DFT results

Within DFT (LDA), Sn2ZnO3 (tin zinc oxide) (No. 129) (remark: doubtful: it includes the strain energy of another functional's geometry) is found to have a formation energy of -1.44 eV/atom.
Within DFT-r2SCAN, ordered HgSe0.8Te0.2 (No. 119) (-2% uniaxial strain along [001]) is found to have an energy relative to the unstrained cell of 0.751 meV/atom and a uniaxial stress, positive in tension of -0.368 GPa.
HfMoN2 (hafnium molybdenum nitride) (No. 187) was studied in DFT-PBE, where its density of states within about 0.2 eV of the Fermi level equals 0.607 states/eV per atom and its mean Fermi velocity equals 2.821 10⁵ m/s.
Within DFT-r2SCAN, Ge5Sn3 (Pm) is found to have a density of states within about 0.2 eV of the Fermi level of 0.033 states/eV per atom.